DFT results

Q: What does HSE06 give for Mg6SSe5 (C2/m)?
A: The shear modulus (Hill average) is 47.32 GPa, the Young's modulus (Hill average) is 115.5 GPa, the Poisson's ratio (Hill average) is 0.221, the longitudinal speed of sound in a polycrystal is 5.746 km/s, the transverse speed of sound in a polycrystal is 3.439 km/s and the elastic Debye temperature is 418.7 K.

Q: What does PET-OMat-S+D3(BJ) (machine-learned potential) give for InGa2AlSe6 (#15)?
A: The shear modulus (Hill average) is 24.73 GPa, the Young's modulus (Hill average) is 64.64 GPa, the Poisson's ratio (Hill average) is 0.307, the longitudinal speed of sound in a polycrystal is 4.094 km/s, the transverse speed of sound in a polycrystal is 2.162 km/s and the elastic Debye temperature is 250.5 K.